Zn2(SeO3)F2 [Pnma, no. 62]
functional: r2SCAN
bulk modulus B: 81 GPa

LaNi2Zn5 [Immm]
functional: r2SCAN
imaginary part of the interband dielectric function at 0.5 eV: 100
imaginary part of the interband dielectric function at 0.75 eV: 69
imaginary part of the interband dielectric function at 1 eV: 57
imaginary part of the interband dielectric function at 1.25 eV: 33
imaginary part of the interband dielectric function at 1.5 eV: 23
imaginary part of the interband dielectric function at 2 eV: 13

CrIrI6 (chromium iridium iodide) [C2, no. 5]
functional: r2SCAN+U+rVV10
average spin moment m_s per Cr site including the moments it induces: 3 μB

Mn-Fe-Rh compound Mn2FeRh3 [P4/mmm, no. 123]
functional: r2SCAN
real part of the dielectric function at 633 nm: 3.7
absorptive part ε_2 of the complex permittivity for 633 nm light: 26

YZrIrO6 (yttrium zirconium iridium oxide) [P-31c, no. 163]
functional: r2SCAN
number of electrons in occupied 2p states per O atom: 4.9
mean energy of the filled oxygen 2p states measured from the valence band edge: -3.57 eV

Sr-Pd-Cu-Ga compound Sr2Pd3CuGa4 [P-4m2, no. 115]
functional: r2SCAN
width of the photon-energy range with hyperbolic dispersion: 0.00 eV
average imaginary part of the interband relative permittivity (800–2500 nm): 41

Ca-Cu-Al compound CaCu3Al5 [Cmcm, no. 63]
functional: r2SCAN
wavelength of the dip in reflectivity: 600 nm
reflectance R(λ_dip): 60 %

Au2Al [Cmc21]
functional: r2SCAN
R(450 nm): 72 %
R(550 nm): 74 %
R(633 nm): 73 %
R(650 nm): 72 %

Sr-Rh-Sn compound Sr2Rh2Sn [C2/c, no. 15]
functional: r2SCAN
density of states at the Fermi energy including spin-orbit interaction: 0.45 per eV per atom

La-Ir-Ag compound La5Ir2Ag [I4/mcm, no. 140]
functional: r2SCAN
atomic volume: 29 Å^3/atom

Cu2Ge2AsP3 [C2]
functional: r2SCAN
nearest-neighbour Cu–P distance: 2.24 Å
nearest-neighbour Ge–P distance: 2.34 Å
nearest-neighbour Cu–As distance: 2.36 Å

Mg-Ir compound Mg2Ir [I4/mmm, no. 139]
functional: r2SCAN
imaginary part of the interband dielectric function at 0.5 eV: 3.8
imaginary part of the interband dielectric function at 0.75 eV: 5.5
imaginary part of the interband dielectric function at 1 eV: 13
imaginary part of the interband dielectric function at 1.25 eV: 21
imaginary part of the interband dielectric function at 1.5 eV: 26
imaginary part of the interband dielectric function at 2 eV: 14